* NaLiTaVO₆ (space group R3, rhombohedral), (112̄0) in-plane biaxial strain of +2.4%: LDA elastic strain energy 8.272 meV atom⁻¹, average in-plane stress (tensile positive) 5.489 GPa
* Zr₄CP₄ (space group I4/mmm, tetragonal), (001) in-plane biaxial strain of +0.75%: PBEsol elastic strain energy 1.442 meV atom⁻¹, average in-plane stress (tensile positive) 1.303 GPa